Computed values

We ran PET-OMAD-S (machine-learned potential) on TaV$_3$Cu$_2$ (No. 38) and found that its B$_0$ is 170 GPa.
We ran DFT-PBEsol on YSc2N3 (Cmcm) and found that its B$_0$ is 157 GPa.
When ZrHf$_2$S (No. 63) is calculated with PET-OMat-S (machine-learned potential), the B$_0$ is 119 GPa.
When Mo2WMn6Si3 (C2/m) is calculated with DFT-PBEsol, the B$_0$ is 282 GPa.
When Ta3V3CrGa (R3) is calculated with DFT (r2SCAN), the B$_0$ is 198 GPa.
When ThPo$_2$Br$_2$ (No. 12) is calculated with PET-MAD-S 1.6 (machine-learned potential), the B$_0$ is 23 GPa.
When YInO3 (Pnma) is calculated with SevenNet-l3i5 (machine-learned potential), the B$_0$ is 145 GPa.
When Ta$_3$W$_2$Mo$_3$ (No. 71) is calculated with EAM (force field), the B$_0$ is 236 GPa.
We ran DFT (r2SCAN) on HgCd2SSe2 (P1) and found that its B$_0$ is 54 GPa.
When Sc$_4$Ru$_3$Si (No. 123) is calculated with DFT-PBEsol, the B$_0$ is 141 GPa.
When BaSrPdAg (F-43m) is calculated with DFT-PBEsol, the B$_0$ is 37 GPa.
We ran DFT-PBEsol on Ba6Au3SbAs2 (Immm) and found that its B$_0$ is 39 GPa.
We ran MACE-MPA-0 (machine-learned potential) on ZrTiN (No. 59) and found that its B$_0$ is 142 GPa.
We ran SevenNet-l3i5 (machine-learned potential) on Fe$_5$Ir (No. 65) and found that its B$_0$ is 152 GPa.
We ran DFT-PBEsol on TiTaNbMo$_6$ (No. 42) and found that its B$_0$ is 239 GPa.
We ran PET-MAD-S 1.6 (machine-learned potential) on Bi$_6$Sb$_3$AsSe$_4$ (No. 1) and found that its B$_0$ is 32 GPa.
We ran PET-OMat-S (machine-learned potential) on Na$_2$BiInSe$_4$ (No. 10) and found that its B$_0$ is 35 GPa.
When Y$_6$AsBi$_3$Sb$_2$ (No. 5) is calculated with SevenNet-l3i5 (machine-learned potential), the B$_0$ is 57 GPa.
We ran hybrid DFT (HSE06) on Nb$_2$FePtSn$_2$ (No. 122) and found that its B$_0$ is 180 GPa.
When GaBP2 (Cmmm) is calculated with DFT (r2SCAN), the B$_0$ is 109 GPa.
We ran EAM (force field) on Ti$_2$PdPt (No. 12) and found that its B$_0$ is 152 GPa.
When Ga$_2$In$_3$BAsSb$_5$ (No. 25) is calculated with PET-OMAD-S (machine-learned potential), the B$_0$ is 51 GPa.
We ran PET-MAD-S 1.6+D3(BJ) (machine-learned potential) on Hg$_3$CdTe$_4$ (No. 7) and found that its B$_0$ is 41 GPa.
When Ba$_3$AlO (No. 221) is calculated with DFT-PBEsol, the B$_0$ is 37 GPa.